Simulation summary

With ωB97M-V/SMD//B3LYP-D4, we obtain for the third intermediate in the aqueous cleavage of the Ge-O bond of Ge(OH)2F-OSiH3 (a cluster model of SiGe's oxide) by OH⁻ (3 further explicit waters, etchant at 1 mol/L, associative path; at this point: adduct) a Ge-O Wiberg bond order (bond to the leaving group) of 0.56, an intrinsic atomic orbital charge on the central Ge of 1.75 e and an intrinsic atomic orbital charge on the leaving O of -1.00 e.
With ωB97M-V/SMD//B3LYP-D4, we obtain for the second transition state in the aqueous cleavage of the Ge-O bond of Ge(GeH3)2(OH)-OGeH3 (a cluster model of germanium's native oxide) by HCl (3 further explicit waters, etchant at 1 mol/L, its parts already together, associative path; at this point: Ge-O breaks) a Ge-O Wiberg bond order (bond to the leaving group) of 0.18, an intrinsic atomic orbital charge on the central Ge of 0.75 e and an intrinsic atomic orbital charge on the leaving O of -0.80 e.
Calculations on the first transition state in the aqueous cleavage of the Ge-O bond of Ge(OH)3-OSiH3 (a cluster model of SiGe's oxide) by OH⁻ (2 further explicit waters, etchant at 1 mol/L, associative path; at this point: Ge-O forms and H transfer) with ωB97M-V/SMD//B3LYP-D4 yield a Ge-O Wiberg bond order (bond to the leaving group) of 0.63, an intrinsic atomic orbital charge on the central Ge of 1.72 e, an intrinsic atomic orbital charge on the leaving O of -1.01 e and a Ge-O Wiberg bond order (forming bond) of 0.26.
With ωB97M-V/SMD//B3LYP-D4, we obtain for the first intermediate of hydrolysis of the Ge-O bond of the GeO₂ cluster model Ge(OH)₃-OGe(OH)₃ in water (4 further explicit waters, in pure water, associative path; at this point: adduct) a Ge-O Wiberg bond order (bond to the leaving group) of 0.71, an intrinsic atomic orbital charge on the central Ge of 1.73 e and an intrinsic atomic orbital charge on the leaving O of -0.95 e.